According to DFT (r2SCAN), Li2HgGeSe2S2 [C2] has a formation energy of -0.81 eV/atom.

At the DFT (r2SCAN) level, cerium monoxide [Fm-3m, cubic] shows a formation energy of -3.08 eV/atom.

According to DFT (r2SCAN), CsCl-type ZrZn has a formation energy of -0.32 eV/atom.

According to DFT (r2SCAN), ZrMnPt6 [P4/mmm] has a formation energy of -0.83 eV/atom.

According to r2SCAN+U, Cd2OS [I-42d, tetragonal] has a formation energy of -1.00 eV/atom.

According to r2SCAN+rVV10, Sr2HfS4 [Pbam, orthorhombic] has a formation energy of -2.20 eV/atom.

According to DFT (r2SCAN), HfTi3C4 [R-3m, rhombohedral] has a formation energy of -0.97 eV/atom.

According to DFT (r2SCAN), TaCo2Ni [R-3m, rhombohedral] has a formation energy of -0.19 eV/atom.

According to r2SCAN+rVV10, RbSn3As3 [Pnma, orthorhombic] has a formation energy of -0.33 eV/atom.

At the DFT (r2SCAN) level, Ba2Mg(CO3)3 [P31c] shows a formation energy of -2.35 eV/atom.

At the DFT (r2SCAN) level, Cr2TiO5 [Cmcm, orthorhombic] shows a formation energy of -2.74 eV/atom.

At the rev-vdW-DF2 level, diphosphorus tetrachloride [P-1, triclinic] shows a formation energy of -0.69 eV/atom.

According to DFT (r2SCAN), MgHgSi2P4 [I-4, tetragonal] has a formation energy of -0.33 eV/atom.

At the r2SCAN+rVV10 level, Li2AcIn [Fm-3m, cubic] shows a formation energy of -0.33 eV/atom.

According to r2SCAN+U+rVV10, Sc3VO6 [Ia-3, cubic] has a formation energy of -3.58 eV/atom.

At the DFT (r2SCAN) level, Cd2MnTe3 [P3m1, trigonal] shows a formation energy of -0.57 eV/atom.